3C-SiC, carbon-site vacancy, in its lowest form at each charge by HSE06 (remark: not checked against measurements) -> charge-state transition level (0/+) referenced to the VBM 1.78 eV, dε(+1/0)/dP, referenced to the VBM -5 meV/GPa, pressure coefficient of E$_C$ − ε(+1/0) 3 meV/GPa
ZrSiO$_4$ (I4$_1$/amd, No. 141), oxygen–zirconium divacancy, in its lowest form at each charge by DD-r2SCAN (remark: not checked against measurements) -> charge-state transition level (2−/0) referenced to the VBM 2.28 eV, dε(0/-2)/dP, referenced to the VBM 12 meV/GPa, pressure coefficient of E$_C$ − ε(0/-2) 15 meV/GPa
an adatom of O on free-standing monolayer ZrNCl (β) by HSE06 (remark: one charge is never the lowest in HSE06 (negative U); a charge is only barely stable; such values missed their lab check) -> charge-state transition level (2−/−) referenced to the VBM 2.79 eV, charge-state transition level (2−/−) under the CBM 0.10 eV, (-1/-2) transition level referenced to vacuum -4.64 eV
alpha-Si3N4 (P31c), Br on N's site, on the 6c site with 3 Si neighbours at a mean 1.73 Å by DD-RSH-CAM (remark: a charge may not be stable) -> charge-state transition level (−/0) referenced to the VBM 4.42 eV, charge-state transition level (−/0) under the CBM 2.83 eV, charge-state transition level (2−/−) referenced to the VBM 4.52 eV, charge-state transition level (2−/−) under the CBM 2.73 eV
zinc-blende ZnSe, tantalum in an interstitial position by DD-RSH-CAM (remark: a lower state may be missing; spin-orbit coupling matters here, and is left out; less sure for a partly filled d or f shell; this method missed its lab check) -> charge-state transition level (2+/3+) referenced to the VBM 0.61 eV, charge-state transition level (2+/3+) under the CBM 2.48 eV, charge-state transition level (+/2+) referenced to the VBM 2.46 eV, charge-state transition level (+/2+) under the CBM 0.63 eV
Se adsorbed on free-standing single-layer 2H-MoS$_2$ by HSE06 (remark: such values missed their lab check) -> charge-state transition level (0/+) referenced to the VBM -0.21 eV, charge-state transition level (0/+) under the CBM 2.43 eV, (+1/0) transition level referenced to vacuum -6.59 eV
Al$_3$YN$_4$ (Cm, No. 8), arsenic on the nitrogen site, an ordered alloy, on the 2a site with 4 Al neighbours at a mean 2.02 Å by r2SCAN with HSE06 band edges (remark: a lower state may be missing; a charge may not be stable; the host's gap may be too narrow) -> charge-state transition level (+/2+) referenced to the VBM 0.79 eV, charge-state transition level (+/2+) under the CBM 2.92 eV, charge-state transition level (0/+) referenced to the VBM 0.93 eV, charge-state transition level (0/+) under the CBM 2.78 eV
cubic Sc$_2$O$_3$ (Ia$\bar{3}$, No. 206), phosphorus on the oxygen site by r2SCAN with HSE06 band edges (remark: the host's gap may be too narrow; this method missed its lab check) -> charge-state transition level (+/3+) referenced to the VBM 2.61 eV, charge-state transition level (+/3+) under the CBM 3.08 eV, charge-state transition level (−/+) referenced to the VBM 3.48 eV, charge-state transition level (−/+) under the CBM 2.21 eV
CH-on-Te defect in unsupported monolayer GaTe by rev-vdW-DF2 (remark: such values missed their lab check) -> charge-state transition level (0/+) referenced to the VBM -0.25 eV, charge-state transition level (0/+) under the CBM 1.70 eV, (+1/0) transition level referenced to vacuum -5.74 eV, charge-state transition level (−/0) referenced to the VBM 0.40 eV, charge-state transition level (−/0) under the CBM 1.06 eV, (0/-1) transition level referenced to vacuum -5.10 eV
β-Ga$_2$O$_3$ (C2/m, No. 12), nitrogen in an interstitial position, net spin 2 μB at charge +1 and 1 μB at charge 0, in a metastable form at charge +1 by r2SCAN (remark: this method missed its lab check) -> charge-state transition level (0/+) referenced to the VBM 1.33 eV, charge-state transition level (0/+) under the CBM 1.69 eV
tetragonal PbTiO3 (P4mm), Ta on Pb's site by HSE06 (remark: spin-orbit coupling matters here, and is left out; less sure for a partly filled d or f shell; the host's gap is unsure) -> charge-state transition level (2+/3+) referenced to the VBM 2.51 eV, charge-state transition level (2+/3+) under the CBM 0.64 eV
S vacancy (V_S) in an unsupported 1T-PtS$_2$ monolayer by r2SCAN+rVV10+SOC (remark: such values missed their lab check) -> charge-state transition level (0/+) referenced to the VBM 0.10 eV, charge-state transition level (0/+) under the CBM 1.91 eV, (+1/0) transition level referenced to vacuum -6.50 eV, charge-state transition level (−/0) referenced to the VBM 1.81 eV, charge-state transition level (−/0) under the CBM 0.21 eV, (0/-1) transition level referenced to vacuum -4.79 eV
V_MoV_Te vacancy complex on adjacent sites in freestanding monolayer 2H-MoTe$_2$ by r2SCAN+rVV10+SOC (remark: such values missed their lab check) -> charge-state transition level (0/+) referenced to the VBM -0.07 eV, charge-state transition level (0/+) under the CBM 1.10 eV, (+1/0) transition level referenced to vacuum -5.01 eV, charge-state transition level (−/0) referenced to the VBM 0.51 eV, charge-state transition level (−/0) under the CBM 0.52 eV, (0/-1) transition level referenced to vacuum -4.43 eV
an adatom of Ti on free-standing monolayer arsenene (buckled honeycomb) by r2SCAN+rVV10 (remark: depends on the cell's size; such values missed their lab check) -> charge-state transition level (0/+) referenced to the VBM 0.12 eV, charge-state transition level (0/+) under the CBM 1.80 eV, (+1/0) transition level referenced to vacuum -5.54 eV
InGaZnO4 (P2/m), vacancy of In next to a vacancy of O, with its cations ordered, on the In site with 6 O neighbours at a mean 2.19 Å and the O site with 3 In + 1 Zn neighbours at a mean 2.12 Å, net spin 1 μB at charge +2 and 2 μB at charge +1, in a metastable form at charge +1 by HSE06 (remark: one charge is never the lowest (negative U)) -> charge-state transition level (+/2+) referenced to the VBM 3.01 eV, charge-state transition level (+/2+) under the CBM 0.01 eV
aluminum interstitial in amorphous Al$_3$O$_3$N, mean over cells' lowest sites by PBEsol on r2SCAN geometries (remark: not checked against measurements; a learned potential made the glass; a charge between them is left out, as it didn't stay on the guest) -> charge-state transition level (+/3+) referenced to the VBM 2.01 eV
α-GeTe, copper on the germanium site by r2SCAN+rVV10 with HSE06 band edges + a hydrogenic model with r2SCAN's band mass (remark: spin-orbit coupling matters here, and is left out; less sure for a partly filled d or f shell; this method missed its lab check) -> charge-state transition level (−/0) referenced to the VBM 0.00 eV, charge-state transition level (−/0) under the CBM 0.72 eV
baddeleyite (ZrO$_2$), zirconium-site vacancy, net spin 0 μB at charge 0 and 1 μB at charge -1 by r2SCAN (remark: this method missed its lab check) -> charge-state transition level (−/0) referenced to the VBM 1.12 eV, charge-state transition level (−/0) under the CBM 3.03 eV
one additional Co atom in an amorphous borosilicate network with four B atoms per 15 Si atoms, mean over cells' lowest sites by PBEsol on r2SCAN geometries (remark: not checked against measurements; the glass is a bond-switching model) -> charge-state transition level (+/2+) referenced to the VBM 1.31 eV
diamond cubic Si (Fd$\bar{3}$m, No. 227), complex formed by substitutional gold and substitutional tellurium, net spin 2 μB at charge +1 and 1 μB at charge 0 by HSE06 (remark: the spin is unsure) -> charge-state transition level (0/+) referenced to the VBM 0.46 eV, charge-state transition level (0/+) under the CBM 0.68 eV
interstitial Cl inside the layer of free-standing monolayer BiOCl by rev-vdW-DF2 (remark: the same atoms are lower as another defect; such values missed their lab check) -> charge-state transition level (+/2+) referenced to the VBM -0.21 eV, charge-state transition level (+/2+) under the CBM 2.96 eV, (+2/+1) transition level referenced to vacuum -7.87 eV, charge-state transition level (0/+) referenced to the VBM 2.17 eV, charge-state transition level (0/+) under the CBM 0.59 eV, (+1/0) transition level referenced to vacuum -5.49 eV
tetragonal TiBaO$_3$, carbon in an interstitial position by r2SCAN with HSE06 band edges (remark: the perfect host is probably unstable at 0 K; a charge may not be stable; a lower state may be missing; the host's gap is unsure; the carriers probably lie mostly on the host's atoms) -> charge-state transition level (2−/−) referenced to the VBM 3.23 eV, charge-state transition level (2−/−) under the CBM 0.08 eV
InAl7N8 (Cm), Sb on In's site, an ordered alloy by HSE06 (remark: a charge may not be stable; the host's gap may be too narrow) -> charge-state transition level (+/2+) referenced to the VBM 3.20 eV, charge-state transition level (+/2+) under the CBM 1.35 eV, charge-state transition level (0/+) referenced to the VBM 3.23 eV, charge-state transition level (0/+) under the CBM 1.32 eV, charge-state transition level (−/0) referenced to the VBM 4.55 eV, charge-state transition level (−/0) under the CBM 0.00 eV
alpha-TeO$_2$ (P4$_1$2$_1$2, No. 92), fluorine in an interstitial position by r2SCAN with HSE06 band edges (remark: a lower state may be missing; the host's gap may be too narrow; the carriers probably lie mostly on the host's atoms) -> charge-state transition level (−/+) referenced to the VBM 1.46 eV, charge-state transition level (−/+) under the CBM 2.70 eV